With r2SCAN-D4//ωB97X-D3(BJ), we obtain for the gas-phase TaI₅···BH₃ adduct formed prior to ligand exchange to TaHI₄ and BH₂I (in the singlet electronic state) (remark: not checked against measurements) a 298 K enthalpy referenced to the isolated reactants of -34.5 kJ mol⁻¹.
With PBE0-D3(BJ)//ωB97X-D3(BJ), we obtain for the TaCl₅···SiCl₂ reactant complex on the gas-phase insertion pathway to Ta(SiCl₃)Cl₄ (in the singlet electronic state) (remark: not checked against measurements) a 298 K enthalpy referenced to the isolated reactants of -56.1 kJ mol⁻¹.
With ωB97M-V//ωB97X-D3(BJ), we obtain for an intermediate of the gas-phase ligand exchange TiBr4 + Al(N(CH3)2)3 → Ti(N(CH3)2)Br3 + Al(N(CH3)2)2Br (singlet, with both the old and the new bonds) (remark: not checked against measurements) a 298 K enthalpy referenced to the isolated reactants of -117.3 kJ mol⁻¹.
Calculations on the gas-phase WF₆ + AlCl₃ ligand-exchange product complex before dissociation into WClF₅ and AlCl₂F (in the singlet electronic state) with ωB97M-V//ωB97X-D3(BJ) (remark: not checked against measurements) yield a 298 K enthalpy referenced to the isolated reactants of -44.1 kJ mol⁻¹.
With r2SCAN-D4//ωB97X-D3(BJ), we obtain for the pre-reaction complex of the gas-phase protolysis NbBr₅ + CH₃OH → Nb(CH₃O)Br₄ + HBr (in the singlet electronic state) (remark: not checked against measurements) a 298 K enthalpy referenced to the isolated reactants of -71.5 kJ mol⁻¹.
Calculations on the reactant complex of the gas-phase abstraction Co(acac)2 + H → Co(CH3C(O)CHC(CH2)O)(acac) + H2 (quintet; acac: acetylacetonate) with PBE0-D3(BJ)//ωB97X-D3(BJ) (remark: not checked against measurements) yield a 298 K enthalpy referenced to the isolated reactants of -0.1 kJ mol⁻¹.
With ωB97M-V//ωB97X-D3(BJ), we obtain for the reactant complex of the gas-phase reaction MoOF4 + Si(OH)(OSiH3)3 → MoO(OH)F3 + SiF(OSiH3)3 (singlet; second reactant: a molecular model of a lone silanol; surface modeled: silica) (remark: not checked against measurements) a 298 K enthalpy referenced to the isolated reactants of -76.5 kJ mol⁻¹.
With PBE0-D3(BJ)//ωB97X-D3(BJ), we obtain for the gas-phase MoO₂F₂ + Al(CH₃)₃ ligand-exchange product complex before dissociation into MoO₂(CH₃)F and Al(CH₃)₂F (in the singlet electronic state) (remark: not checked against measurements) a 298 K enthalpy referenced to the isolated reactants of -182.6 kJ mol⁻¹.
With PBE0-D3(BJ)//ωB97X-D3(BJ), we obtain for the product complex of the gas-phase reaction HfCp2Cl2 + SiH(NH2)3 → HfHCpCl2 + Si(NH2)3(cyclo[CHCHCHCHCH]) (singlet; second reactant: a molecular model of a hydride on nitride; surface modeled: silicon nitride) (remark: not checked against measurements) a 298 K enthalpy referenced to the isolated reactants of 58.4 kJ mol⁻¹.
With r2SCAN-D4//ωB97X-D3(BJ), we obtain for the reactant complex of the gas-phase reaction MoOF4 + SiH(OSiH3)3 → MoO(Si(OSiH3)3)F3 + HF (singlet; second reactant: a molecular model of a hydride; surface modeled: silica) (remark: not checked against measurements) a 298 K enthalpy referenced to the isolated reactants of -53.8 kJ mol⁻¹.
Calculations on a reaction intermediate along the gas-phase insertion pathway from MoO₂I₂ and SiCl₂ to MoO₂(SiCl₂I)I (in the singlet state, with the new bonds and those yet to be cleaved) with ωB97M-V//ωB97X-D3(BJ) (remark: not checked against measurements) yield a 298 K enthalpy referenced to the isolated reactants of -87.7 kJ mol⁻¹.
With PW6B95-D3(BJ)//ωB97X-D3(BJ), we obtain for the reactant complex of the gas-phase protolysis MoH2Cp2 + HI → MoHCp2I + H2 (in the singlet electronic state) (remark: not checked against measurements) a 298 K enthalpy referenced to the isolated reactants of -31.4 kJ mol⁻¹.
With PBE0-D3(BJ)//ωB97X-D3(BJ), we obtain for the reactant complex of the gas-phase reaction Al(CH3CH(CH3)O)(CH3)2 + Si(NH2)4 → Al(CH3CH(CH3)O)(CH3)(NH2) + Si(CH3)(NH2)3 (singlet; second reactant: a molecular model of an amino group; surface modeled: silicon nitride) (remark: not checked against measurements) a 298 K enthalpy referenced to the isolated reactants of -120.5 kJ mol⁻¹.
Calculations on the reactant complex of the gas-phase reaction Al(CH3CH(CH3)O)(CH3)2 + SiF(OSiH3)3 → Al(CH3)2F + Si(OSiH3)3(OCH(CH3)2) (singlet; second reactant: a molecular model of a fluoride; surface modeled: silica) with PW6B95-D3(BJ)//ωB97X-D3(BJ) (remark: not checked against measurements) yield a 298 K enthalpy referenced to the isolated reactants of -123.3 kJ mol⁻¹.
Calculations on the reactant complex of the gas-phase ligand exchange WBr5 + BH3 → WHBr4 + BH2Br (doublet) with PBE0-D3(BJ)//ωB97X-D3(BJ) (remark: not checked against measurements; strong spin-orbit coupling is left out) yield a 298 K enthalpy referenced to the isolated reactants of -39.7 kJ mol⁻¹.
With r2SCAN-D4//ωB97X-D3(BJ), we obtain for the entrance-channel complex of SiCl₃(CH₂CH₂CH₃)(g) + Si(OCH₃)(OSiH₃)₃(g) → Si(OSiH₃)₃(OSiCl₂(CH₂CH₂CH₃))(g) + CH₃Cl(g) (singlet; second reactant: a molecular model of a methoxy group; surface modeled: silica) (remark: not checked against measurements) a 298 K enthalpy referenced to the isolated reactants of -22.1 kJ mol⁻¹.